RPBE ΔSCF on r2SCAN+rVV10 geometries run on bare Pt(111) slab, surface Pt atom (bonded to 11 Pt, and to Al of the adsorbate; 2.2 Å below the adsorbate-free surface's top heavy atom; one of 3 alike) beside the adsorbed product of the step AlMe2* → AlMe* + Me* (earlier: AlMe3 monomer dissociates at its bond to Me), θ = 0.94 nm⁻² (remark: its lab check passed, but had no case like this; one Me had left the Al atom beforehand, which the equation doesn't show; the program warned about the relaxation's electronic state; the product may have lower forms) finished: core-level Pt 4f7/2 binding energy (from the Fermi level, calibrated to one measured line) = 71.11 eV, core-level Pt 4f7/2 binding-energy shift (relative to the substrate's own line) = 0.05 eV